We ran MPB, on r2SCAN+rVV10 with the gap of HSE06 on trigonal MgMo₂N₄H₂ (space group P3̄m1) and found that its least pitch of two waveguides at 1550 nm is 1017 nm. When rhombohedral Hg₃Mo₈Se₁₆ (space group R3̄m) (gap: own, wavelength: 1550, height: 310) is calculated with MPB, on r2SCAN+rVV10, the least pitch of two waveguides at 1550 nm is 801 nm. When monoclinic AgZnGaS₃ (space group Cm) is calculated with MPB, on r2SCAN with the gap of HSE06, the least pitch of two waveguides at 1550 nm is 1707 nm. We ran MPB, on r2SCAN with the gap of HSE06 on triclinic CuGaGeSiAs₂P₂ (space group P1) and found that its least pitch of two waveguides at 1550 nm is 958 nm.